Computed values

Calculations on trigonal MgBeCd2Te4 (#156) (in the unit cell of MgBeZn2Te4) with HSE yield a theoretical band gap of 2.35 eV.
With evGW@r2SCAN, we obtain for rhombohedral LiOsF6 (#148) a theoretical band gap of 7.03 eV.
With HSE, we obtain for trigonal Ta2TiSiC4 (#156) (P3m1 configuration, 40% heteroatomic pairs) a theoretical band gap of 0.00 eV.
With r2SCAN-L, we obtain for tetragonal Hf4NbN4 (#87) (at p = 20 GPa) a theoretical band gap of 0.00 eV.
Calculations on rhombohedral IrCoNi2Si8 (#166) (at p = 6 GPa) with HISS yield a theoretical band gap of 0.00 eV.
Calculations on orthorhombic K4Cu2AsSb (#38) (-1% uniaxial deformation along [100]) with DD-RSH-CAM yield a theoretical band gap of 1.96 eV.
Calculations on monoclinic InSb3S3Te3 (#6) with HSE06+D3(BJ) yield a theoretical band gap of 0.49 eV.
With DFT-LDA, we obtain for rhombohedral YCuO3 (#167) a theoretical band gap of 0.00 eV.
Calculations on tetragonal WCu8 (#139) (in the unit cell of WIr8) with HSE12s yield a theoretical band gap of 0.00 eV.
With HSE, we obtain for tetragonal AuCu2GeTe4 (#121) (+1% equibiaxial strain in (001)) a theoretical band gap of 0.00 eV.
With HISS, we obtain for HfMnAu6 (C2/m) (+3.6% uniaxial strain along [010], other dimensions held) a theoretical band gap of 0.00 eV.
With HSE, we obtain for Y2Ga4ScAlN8 (Amm2) (-3% uniaxial strain along [001]) a theoretical band gap of 2.63 eV.